Ga2Al3P3As2(1 0 0) surface [Imm2, no. 44], 5.9 Å film / PBE / mean distance to the nearest neighbour 2.383 Å / distance between the film's outermost nuclei 4.485 Å / shortest distance between two atoms 2.338 Å
CrF2(0 0 1) surface [P21/c, no. 14], 7.1 Å film / PBEsol / mean distance to the nearest neighbour 1.965 Å / distance between the film's outermost nuclei 6.468 Å / shortest distance between two atoms 1.942 Å
Bi, (0001) film, about 8 Å thick, with In for the outermost Bi / PBEsol (remark: doubtful) / mean distance to the nearest neighbour 2.859 Å / height between the outermost atoms 4.856 Å / distance from a replaced site to the nearest atom of the rest of the film 2.859 Å
Co2C [Pnnm], (100) surface, 4.3 Å film / PBEsol / mean distance to the nearest neighbour 1.854 Å / distance between the film's outermost nuclei 2.944 Å / shortest distance between two atoms 1.841 Å
PdAuSn8(0 1 0) surface [C222, no. 21], 17.6 Å film / PBE / mean distance to the nearest neighbour 2.826 Å / distance between the film's outermost nuclei 14.51 Å / shortest distance between two atoms 2.786 Å
In6TeSSe4 [Cm, no. 8], freestanding sheet, 1 layer / PBE+D3(BJ) / mean distance to the nearest neighbour 2.677 Å / height between the outermost atoms 12.44 Å / lattice constant a 4.099 Å / lattice constant b 11.53 Å
CsCl-type TiFe(1 1 0) surface, 6.2 Å film / PBEsol (remark: doubtful) / mean distance to the nearest neighbour 2.472 Å / distance between the film's outermost nuclei 4.143 Å / shortest distance between two atoms 2.415 Å
TaNbN2 [Imm2], (100) surface, 5.9 Å film / PBEsol / mean distance to the nearest neighbour 2.100 Å / distance between the film's outermost nuclei 4.230 Å / shortest distance between two atoms 2.037 Å
GaAlAsBi(11-20) surface [R3m, no. 160], 12.6 Å film / LDA / mean distance to the nearest neighbour 2.507 Å / distance between the film's outermost nuclei 11.71 Å / shortest distance between two atoms 2.423 Å
MnFe2 [P-3m1], (10-10) surface, 10.2 Å film / PBEsol / mean distance to the nearest neighbour 2.347 Å / distance between the film's outermost nuclei 9.114 Å / shortest distance between two atoms 2.243 Å
AlIn5As6(0 1 0) surface [Cm, no. 8], 19.2 Å film / PBEsol / mean distance to the nearest neighbour 2.559 Å / distance between the film's outermost nuclei 17.70 Å / shortest distance between two atoms 2.463 Å
AgCuAl(11-20) surface [P3m1, no. 156], 5.6 Å film / PBEsol / mean distance to the nearest neighbour 2.499 Å / distance between the film's outermost nuclei 4.213 Å / shortest distance between two atoms 2.412 Å
PtO2 [P63mc], sheet, 3 layers / PBE+D3(BJ) / mean distance to the nearest neighbour 2.046 Å / height between the outermost atoms 10.42 Å / mean spacing of the layers 4.263 Å
ordered Sn0.5Si0.5O2(0 0 1) surface [P-421m, no. 113], 11.9 Å film / PBE / mean distance to the nearest neighbour 1.865 Å / distance between the film's outermost nuclei 10.40 Å / shortest distance between two atoms 1.778 Å
ordered InSe0.5S0.5 [R3m, no. 160], freestanding sheet, 4 layers / r2SCAN+D3(BJ) / mean distance to the nearest neighbour 2.583 Å / height between the outermost atoms 29.99 Å / mean spacing of the layers 8.225 Å
pyrite-type CuS2(0 0 1) surface, 8.7 Å film / PBE / mean distance to the nearest neighbour 2.165 Å / distance between the film's outermost nuclei 7.082 Å / shortest distance between two atoms 2.040 Å
BiAs, (100) thin film, about 11 Å thick, with P for the outermost As / PBEsol / mean distance to the nearest neighbour 2.664 Å / height between the outermost atoms 8.885 Å / distance from a replaced site to the nearest atom of the rest of the film 2.532 Å
alpha-GeTe(11-20) surface, 10.4 Å film / PBEsol / mean distance to the nearest neighbour 2.720 Å / distance between the film's outermost nuclei 8.226 Å / shortest distance between two atoms 2.631 Å
Cd3SeS2(1 1 0) surface [Cmc21, no. 36], 18.8 Å film / r²SCAN / mean distance to the nearest neighbour 2.543 Å / distance between the film's outermost nuclei 17.31 Å / shortest distance between two atoms 2.462 Å
Hf2TiN3(0 1 0) surface [Immm, no. 71], 4.5 Å film / PBE / mean distance to the nearest neighbour 2.177 Å / distance between the film's outermost nuclei 2.541 Å / shortest distance between two atoms 2.173 Å
WOS(1 0 0) surface [Cmmm, no. 65], 13.8 Å film / PBEsol / mean distance to the nearest neighbour 2.085 Å / distance between the film's outermost nuclei 13.34 Å / shortest distance between two atoms 1.854 Å
ordered Sb2S1.5Te1.5 [C2/m, no. 12], freestanding sheet, 1 layer / PBE+D3(BJ) / mean distance to the nearest neighbour 2.796 Å / height between the outermost atoms 7.173 Å / lattice constant a 4.063 Å / lattice constant b 7.019 Å
Ti2CoNiSi2(1 0 0) surface [Pmn21, no. 31], 7.3 Å film / PBE / mean distance to the nearest neighbour 2.346 Å / distance between the film's outermost nuclei 5.948 Å / shortest distance between two atoms 2.251 Å
V2CO2 [I-4m2, no. 119], freestanding sheet, 2 layers / PBE+D3(BJ) / mean distance to the nearest neighbour 1.818 Å / height between the outermost atoms 10.52 Å / mean spacing of the layers 6.318 Å
CaCoNiAs2(1 0 0) surface [I-4m2, no. 119], 8.0 Å film / PBEsol / mean distance to the nearest neighbour 2.394 Å / distance between the film's outermost nuclei 6.703 Å / shortest distance between two atoms 2.227 Å
1T-Nb2CS2, freestanding sheet, 2 layers / PBE+D3(BJ) / mean distance to the nearest neighbour 2.326 Å / height between the outermost atoms 14.14 Å / mean spacing of the layers 8.476 Å
SrCo2As2(1 0 1) surface [I4/mmm, no. 139], 7.4 Å film / PBEsol / mean distance to the nearest neighbour 2.428 Å / distance between the film's outermost nuclei 6.274 Å / shortest distance between two atoms 2.217 Å
TlAlSSe [R3m], (11-20) surface, 5.5 Å film / PBEsol / mean distance to the nearest neighbour 2.481 Å / distance between the film's outermost nuclei 5.470 Å / shortest distance between two atoms 2.262 Å
Na2CdSi(1 1 0) surface [F-43m, no. 216], 4.9 Å film / PBE / mean distance to the nearest neighbour 2.804 Å / distance between the film's outermost nuclei 3.579 Å / shortest distance between two atoms 2.606 Å
MoGeSi(0 0 1) surface [Cmcm, no. 63], 9.3 Å film / PBE / mean distance to the nearest neighbour 2.567 Å / distance between the film's outermost nuclei 7.352 Å / shortest distance between two atoms 2.550 Å
KFe2As2(1 0 1) surface [I4/mmm, no. 139], 3.6 Å film / PBEsol / mean distance to the nearest neighbour 2.513 Å / distance between the film's outermost nuclei 2.672 Å / shortest distance between two atoms 2.308 Å
HfIrSi2(1 0 0) surface [Pmn21, no. 31], 8.1 Å film / PBE / mean distance to the nearest neighbour 2.498 Å / distance between the film's outermost nuclei 6.456 Å / shortest distance between two atoms 2.321 Å